Calculated properties

brannerite-type V2ZnO6
functional: r²SCAN
density: 4.39 g/cm³
formation energy ΔEcp relative to the most competing phases: 0 meV/atom
cohesive energy of the solid: 5.40 eV per atom
observed: V2ZnO6 (C2): density = 4350 kg/m³

RuSb2O6 (#136)
functional: r²SCAN
remark: the magnetic order is undecided
total magnetic moment per atom: 0.02 μ_B/atom

PdIr2F9 (P321)
functional: Boltzmann equation in r2SCAN
fraction of the phonon thermal conductivity carried by interband tunneling at 300 K (r2SCAN BTE): 8.65 %
average phonon broadening relative to mode frequency at 300 K from the BTE with the r2SCAN functional: 4.34 %

Ti6N (#162), (10-10) slab
functional: r²SCAN
E_vac − EF: 3.27 eV